Crystal  System  Functional  Remark  Result
uncovered (110) face of molybdenum  band of the antisymmetric C-H stretch of CH3 bonded to three Mo (one mode per cell) at the reacting site after the step OMe* → O* + CH3* (earlier: OMe is adsorbed alone), lateral cell size 1.1 nm²  rev-vdW-DF2  such values missed their lab check in r2SCAN+rVV10; the product may have lower forms  band position (harmonic approximation) 2627 cm-1
bare Ir(111)  band of the up-and-down vibration of H bonded to three Ir (one mode per cell) at the reacting site before the step NMe2* + H* → HNMe2 (earlier: HNMe2 dissociates at a bond to H), 1.0 nm² cell  r2SCAN+rVV10  such values missed their lab check in r2SCAN+rVV10  band position (harmonic approximation) 1200 cm-1; harmonic frequency of the deuterated isotopologue (D replacing H) 850 cm-1